Simulation summary

Formula; Symmetry; Method; Remark; Mixing energy relative to Sr2CoNiO5 and Ba2CoNiO5 in the P4/mmm structure [meV/atom]
BaSrCoNiO5; Pmmm; TPSS; doubtful: it includes the strain energy of another functional's geometry; 5.724